Computed values

Task: estimate the r2SCAN+rVV10 result for HfSnS3 (Pnma, orthorhombic).
Answer: formation enthalpy -1.30 eV atom⁻¹